DFT results

a Si dangling bond (backed by three O) with added F near the interface of SiO2 on Si0.75Ge0.25(001) strained to Si (z = 3.6 Å into amorphous SiO2, with z = 0 at interface 2) was studied in r²SCAN (remark: one site in one model; the site was built around H, so may be tight; a lower structure may be missing; not checked against measurements), where its passivation energy referenced to molecular F2 (negative = exothermic, E_F at mid-gap of Si0.75Ge0.25) equals -6.18 eV and its reaction energy for defect + HF → passivated defect + 1/2 H2 (negative if exothermic), Fermi level at midgap of Si0.75Ge0.25 equals -3.36 eV.

Within HISS, a near-interface O vacancy with incorporated F in the Si4O5N2/Si(001) stack (0.6 Å from interface 2 on the Si side) (remark: one site in one model; a nearby site is lower; a lower state of another sort isn't counted; not checked against measurements) is found to have a passivation reaction energy referenced to molecular F2 (E_F at Si mid-gap, negative = exothermic) of -3.67 eV and an energy of passivation by HF with elimination of 1/2 H2 (E_F midway between the Si VBM and CBM, negative if exothermic) of -0.63 eV.

Within HSE06, a •N≡Ga3 dangling bond with an added F, near the interface of Al2O3 on Al0.25Ga0.75N(0001) (N-face Al0.25Ga0.75N(000-1)/Al2O3, interface no. 2, 1.2 Å on the Al0.25Ga0.75N side) (remark: one site in one model; the site was built around H, so may be tight; a lower structure may be missing; the passivant doesn't stay bonded at the defect; the defect moves or rebonds away from this site; its depth differs with its charge; not checked against measurements) is found to have a passivation energy referenced to molecular F2 (negative = exothermic, E_F at mid-gap of Al0.25Ga0.75N) of -2.09 eV and a reaction energy for defect + HF → passivated defect + 1/2 H2 (negative if exothermic), Fermi level at midgap of Al0.25Ga0.75N of 0.81 eV.

an O vacancy–F complex in the interface region of SiO2 on 4H-SiC(11-20) (z = 0.6 Å into amorphous SiO2, with z = 0 at interface 1) was studied in HSE06 (remark: one site in one model; not checked against measurements), where its passivation reaction energy referenced to F2 molecules, with the Fermi level at midgap of 4H-SiC (negative = exothermic) equals -3.84 eV and its passivation reaction energy (negative if exothermic) from HF, releasing 1/2 H2, Fermi level at mid-gap of 4H-SiC equals -0.93 eV.

an interfacial O-vacancy–2F complex at the Al2O3/GaAs(001) interface with Ga termination (0.1 Å into the amorphous Al2O3 from interface 1, the upper cation-terminated (001) face of GaAs against Al2O3) was studied in HSE06 (remark: one site in one model; includes a wider rearrangement of the stack; a lower structure may be missing; not checked against measurements), where its passivation energy referenced to molecular F2 (negative = exothermic, E_F at mid-gap of GaAs) equals -6.80 eV and its passivation reaction energy (negative if exothermic) from 2 HF, releasing H2 (Fermi level at mid-gap of GaAs) equals -0.99 eV.